Calculations on W(CO)6 adsorbed on a full inhibitor layer of (dimethylamino)trimethylsilane (bound by SiMe3(NMe2) → SiC5H14N* + ½ H2; 2.0 per nm²), less one molecule per cell, on clean W(110) (1.48 nm² of surface per supercell) with r2SCAN+rVV10 (remark: the adsorbed molecule has taken so much charge that it has all but reacted) yield a closest C···W contact, C of the molecule to W of the surface of 2.10 Å, a precursor W height relative to the top of the undisturbed layer (highest heavy atom) of -2.3 Å and a sum of the Bader net atomic charges over the adsorbed molecule of -3.68 e.